DFT results

amorphous InGaZnO4 with a low mass density of 5.53 g cm⁻³, H atom (of a hydroxyl; nearest O at 0.968 and 2.69 Å; its O has Zn at 1.97 Å (which has 4 O), Ga at 2.21 Å (5 O), In at 2.25 Å (6 O)) at interstitial H (charge +1; as a hydroxyl; nearest metals Zn at 2.5 Å, Ga at 2.7 Å, In at 2.8 Å, Zn at 2.9 Å and Zn at 3.0 Å) by HSE06 on r2SCAN geometries (remark: such values missed their lab check, which had only other elements; a learned potential made the glass) -> electric quadrupole coupling constant C_Q of the ²H nucleus 0.298 MHz, ηQ 0.01